{"compound": "ZnCd5Se3Te3", "space_group": "Pm", "method": "r2SCAN-L", "enthalpy of formation [eV per atom]": -0.59}